Crystal & System & Method & Remark & Result \\
\hline
pristine TiN(100) & reaction HfCp2Cl2 → C10H9Cl2Hf* + H* (by C-H scission, with the H going to the surface's N; HfCp2Cl2 = dichlorobis(cyclopentadienyl)hafnium), 1.16 nm² slab cell, gas phase at 10 Pa & transition-state theory on rev-vdW-DF2//r²SCAN+rVV10 & this method missed its lab check on sticking probabilities; with estimated vibrations & log10 of the rate constant of the reaction from the adsorbed state in s⁻¹ (250 °C) 4.9 \\
amorphous TiO$_2$ surface with an OH density of 4.1 nm⁻² & reaction O-H* + MoCp2H2 → O-MoH2(C5H5)* + CpH (MoCp2H2 = bis(cyclopentadienyl)dihydridomolybdenum), 1.46 nm² slab cell, gas phase at 10 Pa & transition-state theory on optB88-vdW//r²SCAN+rVV10 & r2SCAN+rVV10 missed its lab check on sticking probabilities; a lower path may exist; one patch of a glass that a learned potential made; with estimated vibrations & log10 of the rate constant of the reaction from the adsorbed state in s⁻¹ (250 °C) -1.0 \\
amorphous SiO2 with 4.1 OH per nm² & reaction O-[C3H9Si]* + AlMe2(OiPr) → O-AlMe(OiPr)* + [C3H9Si]Me (AlMe2(OiPr) = isopropoxodimethylaluminium) at a full inhibitor layer of (dimethylamino)trimethylsilane (bound by SiMe3(NMe2) + H* → SiC3H9* + C2H7N; 2.8 per nm²), 1.45 nm² cell, gas at 10 Pa & transition-state theory on ωB97M-V//r²SCAN+rVV10 & not checked against measurements; one patch of a glass that a learned potential made; the slab has a lower form; with estimated vibrations & log10 of the rate constant of the reaction from the adsorbed state in s⁻¹ (250 °C) -6.2 \\
amorphous Si3N4 with 4.3 NH2 and 4.3 NH per nm² & reaction NH2* + APTES → C9H22NO3Si* + NH3 (APTES = (3-aminopropyl)triethoxysilane), 1.16 nm² cell, gas at 10 Pa & transition-state theory on ωB97M-V//r²SCAN+rVV10 & r2SCAN+rVV10 missed its lab check on sticking probabilities; crowded by its periodic images; its edge-sharing tetrahedra may be unusually reactive; one patch of a glass that a learned potential made; the slab has a lower form; with estimated vibrations & log10 of the rate constant of the reaction from the adsorbed state in s⁻¹ (250 °C) -2.8 \\
clean Co(0001) & reaction [C5H7O2]* + Hf(NMe2)4 → NMe2* + [C5H7O2]Hf(NMe2)3* (Hf(NMe2)4 = tetrakis(dimethylamido)hafnium) at a full inhibitor layer of acetylacetone (enol) (bound by Hacac → C5H7O2* + ½ H2; 2.7 per nm²), 1.47 nm² slab cell, gas phase at 10 Pa & transition-state theory on optB88-vdW//r²SCAN+rVV10 & not checked against measurements; a higher saddle may lie on the way; an unconfirmed saddle; with estimated vibrations & log10 of the rate constant of the reaction from the adsorbed state in s⁻¹ (250 °C) -12.8 \\
amorphous HfO$_2$ surface with an OH density of 6.7 nm⁻² & reaction [C2H5O]* + HfCp(NMe2)3 → NMe2* + [C2H5O]Hf(C5H5)(NMe2)2 (HfCp(NMe2)3 = (cyclopentadienyl)tris(dimethylamido)hafnium) at a full inhibitor layer of ethanol (bound by EtOH + OH* → C2H5O* + H2O; 5.9 per nm²), 1.19 nm² slab cell, gas phase at 10 Pa & transition-state theory on rev-vdW-DF2//r²SCAN+rVV10 & not checked against measurements; a higher saddle may lie on the way; from a constrained structure, not a true saddle; one patch of a glass that a learned potential made; the constraint may raise the top; with estimated vibrations & log10 of the rate constant of the reaction from the adsorbed state in s⁻¹ (250 °C) -23.3 \\
hydroxylated monoclinic ZrO$_2$(-111) with 4.5 bridging OH nm⁻² & reaction O-H* + MoCp2H2 → O-MoH(C5H5)2* + H2 (MoCp2H2 = bis(cyclopentadienyl)dihydridomolybdenum), 1.33 nm² slab cell, gas phase at 10 Pa & transition-state theory on rev-vdW-DF2//r²SCAN+rVV10 & this method missed its lab check on sticking probabilities; includes a rearrangement of the surface; with estimated vibrations & log10 of the rate constant of the reaction from the adsorbed state in s⁻¹ (250 °C) -5.4 \\
amorphous Ta$_2$O$_5$ surface with an OH density of 4.7 nm⁻² & reaction Ru(tmm)(CO)3 → Ru(tmm)(CO)2* + CO (Ru(tmm)(CO)3 = tricarbonyl(trimethylenemethane)ruthenium) at a full inhibitor layer of aniline (bound by aniline + OH* → C6H6N* + H2O; 3.9 per nm²), 1.27 nm² slab cell, gas phase at 10 Pa & transition-state theory on rev-vdW-DF2//r²SCAN+rVV10 & not checked against measurements; from a constrained structure, not a true saddle; one patch of a glass that a learned potential made; the slab has a lower form; with estimated vibrations & log10 of the rate constant of the reaction from the adsorbed state in s⁻¹ (250 °C) -28.1 \\
clean Ru(0001) & reaction [C4H9S]* + Ru(dmbd)(CO)3 → [C4H9S]Ru(dmbd)(CO)2* + CO (Ru(dmbd)(CO)3 = tricarbonyl(2,3-dimethylbutadiene)ruthenium) at a full inhibitor layer of butanethiol (bound by BuSH → C4H9S* + ½ H2; 5.7 per nm²), 1.57 nm² slab cell, gas phase at 10 Pa & transition-state theory on optB88-vdW//r²SCAN+rVV10 & not checked against measurements; from a constrained structure, not a true saddle; with estimated vibrations & log10 of the rate constant of the reaction from the adsorbed state in s⁻¹ (250 °C) -50.9 \\
amorphous Al$_2$O$_3$ surface with an OH density of 7.2 nm⁻² & reaction W(CO)6 → W(CO)5* + CO at a full inhibitor layer of aniline (bound by aniline + OH* → C6H6N* + H2O; 4.5 per nm²), less one molecule per cell,, 1.11 nm² slab cell, gas phase at 10 Pa & transition-state theory on optB88-vdW//r²SCAN+rVV10 & not checked against measurements; from a constrained structure, not a true saddle; one patch of a glass that a learned potential made; the slab has a lower form; with estimated vibrations & log10 of the rate constant of the reaction from the adsorbed state in s⁻¹ (250 °C) -13.4 \\
clean W(110) & reaction Hf(NMe2)4 → Hf(NMe2)3* + NMe2* (Hf(NMe2)4 = tetrakis(dimethylamido)hafnium) at a full inhibitor layer of 1,3-dimethylimidazol-2-ylidene (bound by IMe → C5H7N2* + ½ H2; 3.4 per nm²), 1.48 nm² slab cell, gas phase at 10 Pa & transition-state theory on rev-vdW-DF2//r²SCAN+rVV10 & not checked against measurements; with estimated vibrations & log10 of the rate constant of the reaction from the adsorbed state in s⁻¹ (250 °C) -18.4 \\
clean (001) surface of C54-TiSi$_2$ & reaction [C4H9S]* + Hf(NMe2)4 → NMe2* + [C4H9S]Hf(NMe2)3 (Hf(NMe2)4 = tetrakis(dimethylamido)hafnium) at a full inhibitor layer of butanethiol (bound by BuSH → C4H9S* + H*; 5.1 per nm²), 1.57 nm² slab cell, gas phase at 10 Pa & transition-state theory on rev-vdW-DF2//r²SCAN+rVV10 & not checked against measurements; from a constrained structure, not a true saddle; the slab has a lower form; with estimated vibrations & log10 of the rate constant of the reaction from the adsorbed state in s⁻¹ (250 °C) -37.0 \\
Si0.5Ge0.5(100)-(2×1), with one H on each dimer atom & reaction Si-H* + SiMe3(NMe2) → Si-SiMe3* + HNMe2 (SiMe3(NMe2) = (dimethylamino)trimethylsilane), 1.22 nm² cell, gas at 10 Pa & transition-state theory on optB88-vdW//r²SCAN+rVV10 & r2SCAN+rVV10 missed its lab check on sticking probabilities; one random arrangement of the alloy; with estimated vibrations & log10 of the rate constant of the reaction from the adsorbed state in s⁻¹ (250 °C) -1.9 \\
bare Mo(110) & reaction MoO2Cl2 → MoO2Cl2* (between the inhibitors) at a full inhibitor layer of butanoic acid (bound by nPrCOOH → C4H7O* + O* + ½ H2; 3.9 per nm²), 1.54 nm² cell, gas at 10 Pa & transition-state theory on optB88-vdW//r²SCAN+rVV10 & not checked against measurements; a lower path may exist; from a constrained structure, not a true saddle; the inhibitors move aside, over an unknown barrier; the top may be a constrained point on the way into the layer; with estimated vibrations & log10 of the rate constant of the reaction from the adsorbed state in s⁻¹ (400 °C) 7.5 \\
AlN(0001) with 75% of the surface Al atoms bearing NH$_2$ and 25% bearing NH$_3$ & reaction N-H* + HfCp2Me2 → N-Hf(C5H5)Me2* + CpH (HfCp2Me2 = bis(cyclopentadienyl)dimethylhafnium), 1.00 nm² slab cell, gas phase at 10 Pa & transition-state theory on HSE06-D3(BJ)//r²SCAN+rVV10 & r2SCAN+rVV10 missed its lab check on sticking probabilities; crowded by its periodic images; the polar slab has an unscreened field & log10 of the rate constant of the reaction from the adsorbed state in s⁻¹ (250 °C) -11.9 \\
clean Cu(111) & reaction Hf(OtBu)4 → Hf(OtBu)3* + OtBu* (Hf(OtBu)4 = tetrakis(tert-butoxo)hafnium) at a full inhibitor layer of butylphosphonic acid (bound by BuPO3H2 → PC4H10O3* + ½ H2; 5.4 per nm²), less one molecule per cell,, 1.48 nm² slab cell, gas phase at 10 Pa & transition-state theory on rev-vdW-DF2//r²SCAN+rVV10 & not checked against measurements; a surface atom is drawn up, over an unknown barrier; from a constrained structure, not a true saddle; the inhibitors move aside, over an unknown barrier; the reference layer relaxed to a lower form; with estimated vibrations & log10 of the rate constant of the reaction from the adsorbed state in s⁻¹ (250 °C) -21.5 \\
a-WO$_3$ with 4.1 OH/nm² (W native oxide model) & reaction [C5H13O2Si]* + Ru(tmm)(CO)3 → [C5H13O2Si]Ru(tmm)(CO)2* + CO (Ru(tmm)(CO)3 = tricarbonyl(trimethylenemethane)ruthenium) at a full inhibitor layer of trimethoxy(propyl)silane (bound by Si(nPr)(OMe)3 + H* → SiC5H13O2* + CH4O; 2.0 per nm²), 1.46 nm² slab cell, gas phase at 10 Pa & transition-state theory on rev-vdW-DF2//r²SCAN+rVV10 & not checked against measurements; an unconfirmed saddle; one patch of a glass that a learned potential made; with estimated vibrations & log10 of the rate constant of the reaction from the adsorbed state in s⁻¹ (250 °C) -6.8 \\